We ran GGA-PBEsol on neutral antisite nickel on the gallium sublattice (site 3 of 3) in tetragonal Ga<sub>4</sub>CuNi<sub>3</sub>Ca<sub>2</sub> in P-4m2, no. 115 (30-atom cell, from the pure elements) and found that its defect formation energy is 1.03 eV.
When a neutral zirconium vacancy in cubic Laves phase Mo<sub>2</sub>Zr (24-atom cell, Zr-rich) is calculated with r²SCAN, the defect formation energy is 5.75 eV.
When a neutral chromium vacancy in cubic Cr<sub>4</sub>MoHf in F-43m, no. 216 (24-atom cell, from the pure elements) is calculated with AM05 (remark: doubtful: it includes the strain energy of another functional's geometry), the defect formation energy is 2.83 eV.
When neutral interstitial hydrogen in trigonal SnAl<sub>2</sub>Sr<sub>3</sub>O<sub>9</sub> in P-3m1, no. 164 (45-atom cell, from the pure elements) is calculated with rev-vdW-DF2 (remark: doubtful: it includes the strain energy of another functional's geometry), the defect formation energy is -1.14 eV.
When a neutral Si vacancy in BaZnAlSi2 in I-4m2 (25-atom cell, from the pure elements) is calculated with MACE-MPA-0 (machine-learned potential) (remark: doubtful: it relaxed to a cell whose proportions differ from the given one's by over 8%), the defect formation energy is 0.79 eV.
We ran TM on neutral antisite lithium on the hafnium sublattice in orthorhombic HfLi<sub>2</sub>Cs<sub>2</sub>Se<sub>4</sub> in C222, no. 21 (36-atom cell, from the pure elements) (remark: doubtful: it includes the strain energy of another functional's geometry) and found that its defect formation energy is 5.22 eV.
We ran GGA-PBEsol on a S_Se^0 center in a sheet of Ga4S2SeTe (32-atom cell, from the pure elements) and found that its defect formation energy is -0.15 eV.
When a neutral C interstitial in Sc2ZrNiCu2Al3 in Amm2 (36-atom cell, from the pure elements) is calculated with HSE (remark: doubtful: it includes the strain energy of another functional's geometry), the defect formation energy is 0.19 eV.
We ran MACE-MPA-0 (machine-learned potential) on neutral antisite scandium on the yttrium sublattice in monoclinic Sc<sub>2</sub>Y<sub>2</sub>BBr<sub>5</sub> in C2/m, no. 12 (30-atom cell, from the pure elements) and found that its defect formation energy is 0.19 eV.
When a neutral Au vacancy (next to 8 Au and 4 Nb) in NbAu4Ag in P4/mmm (24-atom cell, from the pure elements) is calculated with mBEEF (remark: doubtful: it includes the strain energy of another functional's geometry), the defect formation energy is 1.68 eV.
When a neutral nitrogen vacancy (next to 2 Ge and 2 Si) in monoclinic HfGe<sub>2</sub>Si<sub>3</sub>N<sub>8</sub> in C2/m, no. 12 (56-atom cell, from the pure elements) is calculated with r²SCAN+SOC, the defect formation energy is 3.85 eV.
When a neutral germanium vacancy (site 1 of 7) in monoclinic Ge<sub>7</sub>S<sub>2</sub>Te<sub>5</sub> in Cm, no. 8 (56-atom cell, from the pure elements) is calculated with PET-OMAD-S (machine-learned potential), the defect formation energy is 0.05 eV.